amorphous indium zinc oxide with an atomic In:Zn ratio of 1:2, O atom (bonded to 2 In and 2 Zn; 3.63 Å from the defect) at an O vacancy (charge +2; the missing O was bonded to 1 In and 3 Zn; nearest metals Zn at 1.9 Å, Zn at 2.3 Å, In at 2.3 Å, Zn at 2.6 Å and Zn at 2.9 Å) by DFT (r2SCAN) (remark: not checked against measurements; a learned potential made the glass; without the cell's charged background, about 0.2 eV higher per unit of positive charge; with the core hole its sign may differ) => initial-state O 1s core-level binding energy shift relative to the O average in the defect-free film 0.37 eV, O 1s binding energy shift without final-state effects, relative to the same atom in the absence of the defect 0.13 eV
aqueous conversion of [Bi(C6H6O7)(H2O)5]⁺ (distorted dodecahedral, singlet, ligand bound by 1 alcohol OH and 2 carboxyl O, protonated at carboxyl O and coordinated alcohol O) to [Bi(C6H6O7)(H2O)4]⁺ (pentagonal bipyramidal, singlet, ligand bound by 1 alcohol OH and 2 carboxyl O, protonated at carboxyl O and coordinated alcohol O), balanced by liquid water; ligand, in any protonation state: citrate by r2SCAN-D4/SMD//B3LYP-D4 with no outer waters (remark: not checked against measurements) => ΔG° at 25 °C 1.9 kJ/mol
diffusion of the pair of substitutional Ru and a vacancy on Al sites in bulk CsCl-type RhAl by DFT (PBEsol) (remark: not checked against measurements; not relaxed in its magnetic state; a lower path may exist) => diffusion barrier 3.47 eV
CoSi (cobalt silicide) (space group P213), unsupported (100) film with a thickness of 1.75 nm, made, film of 32 atomic layers, two mixed Co/Si surfaces cut 0.87 Å above the underlying Co/Si layer, top surface covered with an ordered hydrogen adlayer of 5.2 atoms nm⁻² by DFT (r2SCAN) (remark: magnetic here, unlike the bulk, perhaps spuriously; functionals differ widely on its moments) => N(EF) per atom of the conductor 0.244 states/(eV atom)
the gas-phase ion-pair formation e⁻ + Te(NH2)(NEt2) → Te(NEt2)⁺ + NH2⁻ + e⁻ by CCSD(T)//ωB97X-D3(BJ) (remark: not checked against measurements; a ground state's spin is unsure) => thermochemical threshold Eth(0 K) 8.68 eV
α-cristobalite SiO2(101) with 4.9 single silanols per nm², C atom (in a molecule with no bond to the surface; bonded to 2 H and 2 C) of intact adsorbed Si(nPr)(OMe)3, coverage 0.61 per nm² by r2SCAN ΔSCF on r2SCAN+rVV10 geometries (remark: its lab check passed, but had no case like this) => C 1s core ionization energy (relative to the vacuum level of the surface with no adsorbate, calibrated using one experimental peak) 291.20 eV
a-InGaZnO4 model prepared by cooling at 3 K/ps, mean spectrum of 8 random O atoms, defect-free, melt-quenched sample 5, broadened by 1 eV, energy scale aligned to the experimental peak of ZnO by LAK with a full core hole on r2SCAN geometries (remark: not checked against measurements; a learned potential made the glass) => σ_abs at the only O K-edge peak 0.95 Mb
Ge dangling bond with three Ge back-bonds in the near-interface region of Ge(001) covered by Al2O3, 0.6 Å into the Ge from interface 2, the lower (001) face of Ge against Al2O3, total charge 0, reaction: Ge• + H2 → Ge-H + H by RPBE (remark: one path at one site in one model; an end point may not be fully relaxed; not checked against measurements) => E(separated products) − E(separated reactants) 1.91 eV
interstitial hydrogen in amorphous indium antimony oxide (In:Sb = 5:1), mean across sites by DD-PBE0 (remark: a learned potential made the glass; not checked against measurements; some of its traps are shallow in r2SCAN, and may ionise in a larger cell) => E_rel of OH next to two trapped electrons (charge -1, hydride taken as zero) -1.14 eV
HfO2 (hafnium oxide) (space group Pca21), zirconium–lanthanum complex (ZrHf–LaHf), charge 0, spin 1/2, about C1 symmetry, nucleus: Hf with 7 O at 2.02 to 2.25 Å, 2.1 Å from the atom with the most spin by r2SCAN on HSE06 geometries (remark: a lower, rearranged state exists; the electron may be partly the host's own) => N↑ − N↓ in the atom's Voronoi cell -0.011 electrons
Me-amd adsorbed on Ru(10-15) precovered with 23.6 B per nm², 1.69 nm² cell, Me-amd: N,N'-dimethylacetamidinate by r2SCAN+rVV10//rev-vdW-DF2 (remark: the same calculation in rev-vdW-DF2 missed its lab check on clean surfaces; the search may have missed a lower arrangement of the layer; the clean surface's cell may differ in width) => change in adsorption energy relative to the clean surface (positive = weaker binding) -0.48 eV
OH/H-terminated AlN(10-10) (one OH on each surface Al, one H on each surface N), band of the antisymmetric Al-N stretch of NH bonded to three Al (2 modes per cell) at the reacting site before the step O-H* + MoO2Cl2 → O-MoO2Cl* + HCl, cell area 0.9 nm² by rev-vdW-DF2 (remark: not checked against measurements; less sure, as it couples to atoms that were held) => infrared band strength per cell for out-of-plane polarisation 1.7 km/mol
rutile SnO2 (space group P42/mnm), oxygen-site nitrogen (NO), M_tot = 0 μ_B at q = +5, M_tot = 1 μ_B at q = +4 by hybrid DFT (HSE06) (remark: it has rearranged away from the named sites; the same atoms are lower as another defect; an unsure charge correction; such energies were too low in their lab check) => vertical emission energy for radiative capture of an electron by the defect in charge state +5 0.91 eV, vertical photoionization energy for hole emission from charge state +5 1.95 eV
Ni replacing Al at the coincidence interface of RhAl(110) with O-terminated α-quartz SiO2(0001), A = 1.25 nm² per solute, coincidence lattice of 10:6 surface meshes, azimuthal rotation 0°, SiO2 strained by 0.9% and -1.1% by RPBE (remark: not checked against measurements; an idealized interface, with no sites tried inside the SiO2; the partner has distorted) => segregation energy at the most stable site, relative to a substitutional site in bulk RhAl (negative = favorable segregation) 0.65 eV
bare GaN(10-10), ordered monolayer of the carboxylic acid C19H38O2 (R-COOH → RCOO* + H*, R = octadecyl, H* on a surface anion), 2.43 molecules per nm², 2 per cell by BEEF-vdW on rev-vdW-DF2 geometries (remark: this kind of calculation missed its lab check; such changes were mostly too negative) => work function change upon coating (vacuum level shift, no band bending) -1.01 eV
amorphous In-Ga-Zn oxide (In:Ga:Zn = 5:1:6), Zn atom (bonded to 5 O; 2.36 Å from the defect) at interstitial H (charge -1; as a hydroxyl; nearest metals Zn at 2.4 Å, Zn at 2.4 Å, Zn at 2.4 Å, Ga at 2.6 Å and In at 2.7 Å) by DFT (r2SCAN) (remark: not checked against measurements; a learned potential made the glass; it may ionize in a larger cell; metals trap two of the electrons, and in HSE06 such forms are almost never as stable as charge +1; includes a lasting rearrangement of the glass; without the cell's charged background, about 0.2 eV higher per unit of positive charge; with the core hole its sign may differ) => initial-state Zn 1s core-level binding energy shift relative to the Zn average in the defect-free film -0.21 eV, Zn 1s binding energy shift without final-state effects, relative to the same atom in the absence of the defect 0.06 eV